transition-state theory on rev-vdW-DF2//r2SCAN+rVV10 (no better than guessing on published processes) predicts that the initial uptake of MoCl5 after the inhibitor 3-hexyne (100 Pa; a layer with a one-molecule gap in each cell wherever it stays) on bare Mo(110) surface versus the β-Si3N4(0001) surface with 6.0 OH per nm² and 6.0 NH per nm² (precursor at 10 Pa) (remark: this method missed its lab check on sticking probabilities; first steps on ideal surfaces, not a film's selectivity; the slab has a lower form; this approach missed its lab check on selectivity; uptake on Mo(110) may be too high; uptake on hydroxylated Si3N4 may be too high) has a log₁₀(r(Mo(110))/r(hydroxylated Si3N4)), T = 250 °C of 6.5, a log₁₀(r(Mo(110))/r(hydroxylated Si3N4)), T = 400 °C of 6.0 and a log₁₀(r(Mo(110))/r(hydroxylated Si3N4)), T = 550 °C of 5.7.